DFT results

DFT (PBEsol) run on Cs2Sr2PAs [P4mm] finished: G_VRH = 8.60 GPa, Hill-averaged Young's modulus = 22.53 GPa, elastic stiffness c11 = 37.90 GPa, elastic stiffness c12 = 6.04 GPa, elastic stiffness c13 = 13.76 GPa
DFT (PBEsol) run on Sr2AuSbO6 [C2/m, no. 12] finished: G_VRH = 39.50 GPa, Hill-averaged Young's modulus = 106.4 GPa, Poisson's ratio from the Hill-averaged bulk and shear moduli = 0.347, longitudinal sound velocity vl (polycrystalline) = 4.946 km/s, transverse sound velocity vt of the polycrystalline aggregate = 2.393 km/s, θD^el = 330.7 K
rVV10 run on Bi4Te2S [R-3m, no. 166], on the lattice of Sb4Te2S finished: G_VRH = 22.45 GPa, Hill-averaged Young's modulus = 58.96 GPa, elastic stiffness c11 = 89.68 GPa, elastic stiffness c12 = 35.40 GPa, elastic stiffness c13 = 42.06 GPa, elastic stiffness c33 = 61.16 GPa
PET-OMat-S (machine-learned potential) run on La2Ir3RhGe4 [P-4m2, no. 115] finished: G_VRH = 46.91 GPa, Hill-averaged Young's modulus = 126.6 GPa, elastic stiffness c11 = 193.0 GPa, elastic stiffness c12 = 104.7 GPa, elastic stiffness c13 = 114.8 GPa, elastic stiffness c33 = 205.0 GPa
Stillinger-Weber (force field) run on Cd5Hg2Se7 [R3m, no. 160] finished: G_VRH = 27.23 GPa, Hill-averaged Young's modulus = 69.75 GPa, elastic stiffness c11 = 92.27 GPa, elastic stiffness c12 = 34.81 GPa, elastic stiffness c13 = 31.88 GPa, elastic stiffness c33 = 95.23 GPa
MACE-MPA-0 (machine-learned potential) run on CuTlS2 [P-4m2, no. 115] finished: G_VRH = 17.40 GPa, Hill-averaged Young's modulus = 46.96 GPa, elastic stiffness c11 = 82.98 GPa, elastic stiffness c12 = 30.43 GPa, elastic stiffness c13 = 42.44 GPa, elastic stiffness c33 = 70.85 GPa
PET-OMat-S (machine-learned potential) run on YLuSi2 [Amm2, no. 38] finished: G_VRH = 58.71 GPa, Hill-averaged Young's modulus = 144.7 GPa, Poisson's ratio from the Hill-averaged bulk and shear moduli = 0.233, longitudinal sound velocity vl (polycrystalline) = 5.160 km/s, transverse sound velocity vt of the polycrystalline aggregate = 3.046 km/s, θD^el = 364.2 K
DFT (r2SCAN) run on Ga3Al3P4Sb2 [P3m1, no. 156] finished: G_VRH = 44.17 GPa, Hill-averaged Young's modulus = 110.0 GPa, elastic stiffness c11 = 135.4 GPa, elastic stiffness c12 = 40.56 GPa, elastic stiffness c13 = 35.18 GPa
DFT (r2SCAN) run on Mg5VO6 [C2/m, no. 12] finished: G_VRH = 131.0 GPa, Hill-averaged Young's modulus = 314.5 GPa, largest atomic spin magnetic moment = 2.610 Bohr magnetons, Poisson's ratio from the Hill-averaged bulk and shear moduli = 0.200, longitudinal sound velocity vl (polycrystalline) = 9.399 km/s, transverse sound velocity vt of the polycrystalline aggregate = 5.756 km/s
SevenNet-0 (machine-learned potential) run on Mg2AgGaSeO3 [Cm, no. 8] finished: G_VRH = 20.83 GPa, Hill-averaged Young's modulus = 56.94 GPa, Poisson's ratio from the Hill-averaged bulk and shear moduli = 0.367, longitudinal sound velocity vl (polycrystalline) = 4.580 km/s, transverse sound velocity vt of the polycrystalline aggregate = 2.101 km/s, θD^el = 282.5 K
DFT (r2SCAN) run on In5AlSb3As3 [P3m1, no. 156] finished: G_VRH = 25.91 GPa, Hill-averaged Young's modulus = 66.55 GPa, elastic stiffness c11 = 90.26 GPa, elastic stiffness c12 = 35.16 GPa, elastic stiffness c13 = 28.34 GPa, elastic stiffness c33 = 98.67 GPa
PET-OMat-S (machine-learned potential) run on ordered Cd0.5Hg0.25Mg0.25Te [Cm, no. 8] finished: G_VRH = 12.56 GPa, Hill-averaged Young's modulus = 33.57 GPa, Poisson's ratio from the Hill-averaged bulk and shear moduli = 0.337, longitudinal sound velocity vl (polycrystalline) = 3.035 km/s, transverse sound velocity vt of the polycrystalline aggregate = 1.506 km/s, θD^el = 152.4 K
SevenNet-l3i5 (machine-learned potential) run on Sr2Hg2As3 [C2/m, no. 12] finished: G_VRH = 17.81 GPa, Hill-averaged Young's modulus = 46.56 GPa, Poisson's ratio from the Hill-averaged bulk and shear moduli = 0.307, longitudinal sound velocity vl (polycrystalline) = 3.034 km/s, transverse sound velocity vt of the polycrystalline aggregate = 1.602 km/s, θD^el = 176.9 K
PET-OMat-S (machine-learned potential) run on Rh2Pd3 [R-3m, no. 166] finished: G_VRH = 68.55 GPa, Hill-averaged Young's modulus = 182.9 GPa, elastic stiffness c11 = 302.5 GPa, elastic stiffness c12 = 139.2 GPa, elastic stiffness c13 = 115.2 GPa, elastic stiffness c33 = 309.5 GPa
PET-OMAD-S (machine-learned potential) run on ScAuAg [P4/mmm, no. 123] finished: G_VRH = 45.93 GPa, Hill-averaged Young's modulus = 121.5 GPa, elastic stiffness c11 = 138.2 GPa, elastic stiffness c12 = 113.5 GPa, elastic stiffness c13 = 79.09 GPa, elastic stiffness c33 = 214.4 GPa
PET-OMat-S (machine-learned potential) run on NiFeCo6 [Cmmm, no. 65] finished: G_VRH = 86.63 GPa, Hill-averaged Young's modulus = 223.0 GPa, Poisson's ratio from the Hill-averaged bulk and shear moduli = 0.287, longitudinal sound velocity vl (polycrystalline) = 5.720 km/s, transverse sound velocity vt of the polycrystalline aggregate = 3.125 km/s, θD^el = 467.2 K
PET-OMAD-S (machine-learned potential) run on ordered In0.5Al0.5As0.5Sb0.5 [Pmc21, no. 26] finished: G_VRH = 25.53 GPa, Hill-averaged Young's modulus = 65.83 GPa, Poisson's ratio from the Hill-averaged bulk and shear moduli = 0.289, Vickers hardness predicted by an empirical model = 3.855 GPa, longitudinal sound velocity vl (polycrystalline) = 4.170 km/s, transverse sound velocity vt of the polycrystalline aggregate = 2.270 km/s
SevenNet-l3i5 (machine-learned potential) run on Pd2Cu5 [C2/c, no. 15] finished: G_VRH = 39.77 GPa, Hill-averaged Young's modulus = 110.0 GPa, Poisson's ratio from the Hill-averaged bulk and shear moduli = 0.384, longitudinal sound velocity vl (polycrystalline) = 4.647 km/s, transverse sound velocity vt of the polycrystalline aggregate = 2.020 km/s, θD^el = 289.5 K
MACE-MPA-0 (machine-learned potential) run on Ni7Pd2 [P-62m, no. 189] finished: G_VRH = 37.63 GPa, Hill-averaged Young's modulus = 105.6 GPa, elastic stiffness c11 = 245.5 GPa, elastic stiffness c12 = 180.9 GPa, elastic stiffness c13 = 112.5 GPa, elastic stiffness c33 = 332.8 GPa
MACE-MPA-0 (machine-learned potential) run on Cd2MgSbBi [Cmc21] finished: G_VRH = 4.02 GPa, Hill-averaged Young's modulus = 11.60 GPa, Poisson's ratio from the Hill-averaged bulk and shear moduli = 0.444, longitudinal sound velocity vl (polycrystalline) = 2.345 km/s, transverse sound velocity vt of the polycrystalline aggregate = 0.747 km/s, θD^el = 84.66 K
DFT (PBEsol) run on ordered Ti2CTe0.5Se0.5 [P-6m2, no. 187], on the lattice of Zr4C2TeSe finished: G_VRH = 53.01 GPa, Hill-averaged Young's modulus = 119.2 GPa, elastic stiffness c11 = 157.8 GPa, elastic stiffness c12 = 33.79 GPa, elastic stiffness c13 = 4.67 GPa, elastic stiffness c33 = 96.94 GPa
SevenNet-0 (machine-learned potential) run on CuPbF6 [P3, no. 143] (remark: doubtful: it relaxed to a cell whose proportions differ from the given one's by over 8%) finished: G_VRH = 16.20 GPa, Hill-averaged Young's modulus = 37.28 GPa, maximum zone-centre vibrational frequency of the computational cell = 451.2 cm-1, total energy with respect to the R-3-ordered phase = 20.79 meV per atom, Poisson's ratio from the Hill-averaged bulk and shear moduli = 0.151, longitudinal sound velocity vl (polycrystalline) = 2.816 km/s
PET-OMat-S (machine-learned potential) run on Ir2In5 [C2/c] finished: G_VRH = 30.22 GPa, Hill-averaged Young's modulus = 81.48 GPa, Poisson's ratio from the Hill-averaged bulk and shear moduli = 0.348, longitudinal sound velocity vl (polycrystalline) = 3.484 km/s, transverse sound velocity vt of the polycrystalline aggregate = 1.681 km/s, θD^el = 203.1 K
MACE-MPA-0 (machine-learned potential) run on Ru2Ta2C3 [C2/m, no. 12] finished: G_VRH = 98.04 GPa, Hill-averaged Young's modulus = 253.7 GPa, Poisson's ratio from the Hill-averaged bulk and shear moduli = 0.294, longitudinal sound velocity vl (polycrystalline) = 5.241 km/s, transverse sound velocity vt of the polycrystalline aggregate = 2.831 km/s, θD^el = 415.1 K